* rhombohedral Co<sub>2</sub>CuAl<sub>2</sub> [R-3m], neutral Al vacancy, 35-atom simulation cell, with respect to the elemental phases: SOGGA11 (remark: doubtful: it includes the strain energy of another functional's geometry) ΔE<sub>f</sub> 0.5 eV